Computed values

InGaScN3 [No. 6] by PET-OMat-S (machine-learned potential) (remark: doubtful: the cell and its end members may not have kept one structure) → energy of mixing from Sc2InN3 and Ga2InN3 in the P21/m structure 70.49 meV/atom
In2Ga3ScN6 [No. 6] by RPBE (remark: doubtful: it includes the strain energy of another functional's geometry) → energy of mixing from Sc2InN3 and Ga2InN3 in the P21/m structure 49.41 meV/atom